{"compound": "[Mn(C₂H₅O₇P₂)(H₂O)₄]− in water", "system": "octahedral, sextet, ligand bound by 2 phosphoryl O, protonated at alcohol O and phosphoryl O; ligand, in any protonation state: 1-hydroxyethane-1,1-diphosphonate", "method": "ωB97M-V/SMD//B3LYP-D4 with no outer waters", "lowest Wiberg bond order from Mn to the ligand's phosphoryl O": 0.17, "highest Wiberg index of the Mn–O(phosphoryl) bonds to the ligand": 0.21, "smallest WBI between Mn and a coordinated water molecule": 0.14, "largest Mn–water Wiberg bond order": 0.15}